Computed values

SnGe3O8 (#65), +2.4% [010] uniaxial strain; PBE+D3; computed band gap 1.12 eV
Ba3NiP2O (#123); PET-OMat-S (machine-learned potential); lowest optical phonon at the zone centre (negative if imaginary) -113.1 cm⁻¹